Ta2O5 (amorphous), one triplet O2 molecule, most favorable site in one cell, center to nearest glass atom 2.5 Å before insertion, shortest contact after insertion 2.65 Å for O–O by r2SCAN+rVV10 (remark: not checked against measurements; a learned potential made the glass; the search can miss sites where the gas takes an electron or reacts) => incorporation energy relative to the isolated gas species (negative if bound) -0.21 eV, ZPE correction to E_sol 0.04 eV
AlI3 adsorbed on Al/Rh-terminated RhAl(110) precovered with 3.0 PF3 per nm², 1.01 nm² cell by RPBE//rev-vdW-DF2 (remark: the same calculation in rev-vdW-DF2 missed its lab check on clean surfaces; a bond is so stretched that an adsorbate may be little more than its pieces; an adsorbed state may be short-lived; it may split as it lands) => adsorption energy ΔE_ads (exothermic negative) -0.53 eV, weakening of adsorption relative to the clean surface (positive if weaker) 1.05 eV
a-Ga-Zn-O (cation ratio Ga:Zn = 1:2), O atom (bonded to 1 Ga and 3 Zn; 2.89 Å from the defect) at an O vacancy (charge 0; the missing O was bonded to 1 Ga and 3 Zn; nearest metals Zn at 1.7 Å, Zn at 1.8 Å, Zn at 1.9 Å, Ga at 3.0 Å and Zn at 3.2 Å) by LAK on r2SCAN geometries (remark: such values missed their lab check; a learned potential made the glass; includes a lasting rearrangement of the glass; the sign means little, as η is near 1) => ¹⁷O quadrupole coupling C_Q (eQV_zz/h) 3.17 MHz
dimer-reconstructed Ge(100)-(2×1) surface with each dimer atom capped by one Cl, etch step (*Ge)GeCl3 + Br(g) → *Ge• + GeBrCl3(g) (Br• breaking the last Ge-Ge back bond; once the site has reacted with 2 Cl2), cell area 1.28 nm² by r2SCAN+rVV10 (remark: not checked against measurements; includes the strain of a crowded layer) => energy change on desorption of the gaseous product 0.34 eV
4H-SiC (space group P63mc), pair made of Ge on the Si site and O on the C site (Ge_Si–O_C), charge-state-specific ground-state geometry by r2SCAN meta-GGA (remark: its two charges lie on unlike sites or axes; not checked against measurements) => charge-state transition level (+/0) referenced to the VBM 1.78 eV, pressure coefficient of the energy separation from the VBM up to the (+1/0) level 9 meV/GPa, linear pressure coefficient of E_CBM − ε(+1/0) -7 meV/GPa
H interstitial adjacent to the As-terminated GaAs(001)/Al2O3 interface, 3.5 Å into the amorphous Al2O3 from interface 2, the lower As-terminated (001) face of GaAs against Al2O3, bonded to 1 O at charge +1, bonded to 1 Al at charge -1, Fermi level at the VBM of GaAs, against H2 molecules by HSE06 hybrid DFT (remark: one site in one model; not checked against measurements) => formation energy of the +1 charge state 0.75 eV
bare monoclinic WO3(001), ordered monolayer of C6H6O (R-OH → RO* + H*, R = phenyl, H* on a surface anion), 3.69 molecules per nm², 2 per cell by r2SCAN+rVV10 on rev-vdW-DF2 geometries (remark: not checked against measurements; protons moved, so the layer isn't quite the equation's product) => ΔE_rxn per molecule (vs uncoated surface + gas, negative if favourable) -1.41 eV
ZnSe (F-43m) with a substitutional bromine concentration of 1.4×10²¹ cm⁻³ (6.25% of the selenium sublattice), periodic neutral impurities, r2SCAN lattice of the undoped host by r2SCAN meta-GGA (remark: not checked against measurements; rough, as the carriers share unlike valleys) => average relative lattice constant change expected on relaxing the supercell 0.771 %, relative change in lattice parameter per unit dopant concentration 5.61 Å^3, calculated Eg(strained) − Eg(unstrained) for the dopant-induced lattice strain alone -0.099 eV
the reaction Ru(CO)5* → Ru(CO)4* + CO* on Al-terminated RuAl(100) precovered with 22.3 Ru per nm², 1.61 nm² cell by harmonic transition-state theory on r2SCAN+rVV10//rev-vdW-DF2 (remark: the same calculation in rev-vdW-DF2 missed its lab check on clean surfaces' barriers; the program warned about an electronic state; an adsorbed state may be short-lived; it may split as it lands; the search may have missed a lower arrangement of the layer; no saddle was found on the path; may be too fast, as any rise to the separated fragments isn't counted) => log10 kf(200 °C) in s⁻¹ 12.3, log10 kf(300 °C) in s⁻¹ 12.4, log10 kf(400 °C) in s⁻¹ 12.5
the reaction Rh(C2H4)2(acac)* → Rh(C2H4)(acac)* + C2H4* on Rh(111) precovered with 23.5 B per nm², 1.57 nm² cell, acac: acetylacetonate by harmonic transition-state theory on rev-vdW-DF2 (remark: this method missed its lab check on clean surfaces' barriers; the layer has a lower arrangement that the search missed; the surface itself rearranges; the search may have missed a lower arrangement of the layer; may be too fast, as any rise to the separated fragments isn't counted) => log10 of the reactive uptake coefficient per gas-surface collision at T = 300 °C 0.0
amorphous indium gallium zinc oxide with an atomic ratio of In:Ga:Zn = 10:1:1, In atom (bonded to 5 O; to 6 O without the defect; 2.32 Å from the defect) at an O vacancy with one H 2.6 Å away (charge -1; as H on metal; the missing O was bonded to 3 In; the metals nearest to the vacant site are In at 1.9 Å, In at 2.2 Å, In at 2.3 Å, In at 2.9 Å and Zn at 3.2 Å) by LAK on r2SCAN geometries (remark: such values missed their lab check, which had only other elements; a learned potential made the glass; it may ionize in a larger cell; metals trap two of the electrons, and in HSE06 such forms are almost never as stable as charge +1) => C_Q(¹¹⁵In) -205 MHz
α-Al2O3 (space group R-3c), N on O's site next to a vacancy of O, net spin 1 μB at charge +2 and 0 μB at charge +1, in a metastable form at charge +1 by r2SCAN meta-GGA (remark: such values missed their lab check) => lattice relaxation energy in charge state +2, starting from the relaxed structure of charge state +1 1.39 eV, electron–phonon coupling strength (Huang–Rhys factor) in charge state +2, from the geometry of charge state +1 21, ħω_eff, charge state q = +2, along the +2/+1 configuration coordinate 58 meV, lattice relaxation energy in charge state +1, starting from the relaxed structure of charge state +2 1.51 eV, electron–phonon coupling strength (Huang–Rhys factor) in charge state +1, from the geometry of charge state +2 21, ħω_eff, charge state q = +1, along the +2/+1 configuration coordinate 64 meV
protonolysis reaction NbF4I(g) + HI(g) → NbF3I2(g) + HF(g) by CCSD(T)//ωB97X-D3(BJ) (remark: the same calculation in ωB97M-V missed its lab check on activation energies; its basis overbinds saddles with such heavy atoms, so the barrier is probably too low) => ΔH‡ (298 K, singlet path, vs. separated reactants) 34.8 kJ/mol
free-standing (001) slab of antipolar orthorhombic (Pbca) HfO2 with 6 cation layers, indices referred to a 10.0 × 5.2 × 5.0 Å cell, clean surfaces, 2 Y substituting for Hf and 1 O vacancy per 52 Å² surface cell, dopants in the second cation layer from the surface by r2SCAN+rVV10 (remark: not checked against measurements; includes a lasting rearrangement of the host; includes a move of the O vacancy to the surface) => mean doping-induced bond-vector change in cation layer 1 from the dopant-side face 0.59 Å, mean doping-induced bond-vector change in cation layer 2 from the dopant-side face 0.45 Å, mean doping-induced bond-vector change in cation layer 3 from the dopant-side face 0.17 Å, mean doping-induced bond-vector change in cation layer 4 from the dopant-side face 0.04 Å, mean doping-induced bond-vector change in cation layer 5 from the dopant-side face 0.02 Å, mean doping-induced bond-vector change in cation layer 6 from the dopant-side face 0.01 Å
β-ZrF4(100) with one ZrF4 adunit, reaction ZrI4* → ZrI4(g) at the added Zr atom (originally bonded to 6 F), cell area 1.54 nm² by HSE06-D3(BJ)//r2SCAN+rVV10 (remark: not checked against measurements) => energy to desorb the etch product 1.27 eV
HfO2 + 12.5 at.% Al (cation basis), orthorhombic Pbca, antipolar, with 3.12% of O sites empty to balance the dopant charge, polar-phase (001) in-plane lattice, ε∥ = +2%, this phase in its lowest-energy epitaxial orientation, single quasirandom Hf28Al4O62 supercell by r2SCAN+rVV10 => average Bader charge per Al atom 2.59 e, average Bader charge per Hf atom 2.72 e, average Bader charge per O atom -1.40 e
rhombohedral Sb2Te3 (space group R-3m), interstitial Ag, in the growth that favours it most, with chemical potentials relative to the elements of -0.01 eV for Ag by r2SCAN+rVV10 with HSE06 band edges (remark: an unsure finite-size correction; a lower state may be missing; not checked against measurements) => formation energy at the VBM for charge state +1 0.39 eV, E_form (EF at midgap) 0.60 eV
RuCp2 adsorbed on bare Nb(110), coverage 0.81 per nm², intact by rev-vdW-DF2 (remark: the same calculation in r2SCAN+rVV10 missed its lab check; partly dissociated, with a bond stretched by over 18%) => adsorbate binding energy Eb (more negative = stronger binding) -2.91 eV
clean Ir(111) surface, C atom (in C2H5; bonded to 2 H and C, and to Ir of the surface; one of 2 alike) of reacted GaEt3 (split into C2H5Ga (on Ir) and 2 × C2H5 (on Ir)), θ = 0.98 nm⁻² by PBEsol ΔSCF on r2SCAN+rVV10 geometries (remark: not checked against measurements; other products may be lower) => core-level C 1s binding-energy shift (relative to C bonded to 2 H, C and Ga in gaseous GaEt3, after adding the adsorbate-free surface's work function) -0.85 eV
Si3H8* ⟶ SiH3SiH2* + SiH3* on Ni/Si-terminated NiSi(111) with a CO areal density of 8.6 per nm², A = 1.16 nm² by harmonic transition-state theory on RPBE//rev-vdW-DF2 (remark: the barrier may be too high, as the path starts above the reactants' lowest state; the surface itself rearranges; the layer rearranges into a higher form than its reference, and a lower one may exist) => base-10 logarithm of the reaction probability per incident gas molecule at 300 °C, if not blocked by the layer -46.2
Y-Nb co-doped m-HfO2 (P21/c), 6.25 cat% Y and 6.25 cat% Nb, polar-phase (001) in-plane lattice, ε∥ = -2%, this phase in its lowest-energy epitaxial orientation, single quasirandom Hf28Y2Nb2O64 supercell by HSE06 on r2SCAN+rVV10 geometries (remark: not checked against measurements) => energy referenced to the polar Pca21 film -48.6 meV per formula unit
atomic S on the Al/Co-terminated CoAl(110) surface, 1.5 S atoms/nm², most stable site by rev-vdW-DF2 => wavenumber ν̃ of the lowest of three localised sulfur vibrations in a static lattice 122 1/cm, median of the three sulfur vibration frequencies in the rigid-lattice approximation 220 1/cm, highest of the three S normal-mode frequencies in a rigid host 326 1/cm
Ru(0001), with a full layer of H in fcc hollows, N atom (in C12H31MoN4, which has no bond to the surface; bonded to 2 C and Mo) of reacted Mo(NtBu)2(NMe2)2 (turned into C12H31MoN4 (with H from the slab, with no bond to the surface)), coverage 0.63 per nm² by r2SCAN on r2SCAN+rVV10 geometries (remark: other products may be lower; a charge-transfer final state, so the main line may lie higher) => Bader atomic charge q(N) in the core-hole final state, hole charge counted -1.16 e, ΔN_Bader of the adsorbate (core-hole state minus ground state, overestimates charge transfer) 0.71
GeSe (amorphous), reaction Ge-Se + CH3OH → Ge-OCH3 + H-Se of one molecule with one Ge-Se bond, attack on the Ge of an GeSe4 unit at one 2.36 Å bond chosen for a low saddle point, leaving Se shared by 2 Ge with a bridging angle of 97° by rev-vdW-DF2 on r2SCAN+rVV10 geometries (remark: the same calculation in r2SCAN+rVV10 missed its lab check on reaction energies; a learned potential made the glass) => reaction energy ΔE referenced to the isolated molecule and the bare glass, negative if favorable 0.46 eV